PBE0-D3(BJ)//ωB97X-D3(BJ) run on Re(O)H → ReO + H (gas phase) (remark: not checked against measurements; a ground state's spin is unsure; lacks the spin-orbit correction) finished: ΔE_diss(0 K) = 3.10 eV
r2SCAN run on silicon substituted for nickel at the (111) twin boundary in MnP-structured NiSi, one antisite atom per 1.14 nm² (remark: not checked against measurements) finished: energy change on moving the solute from a substitutional site in bulk NiSi to the most stable segregation site = -1.32 eV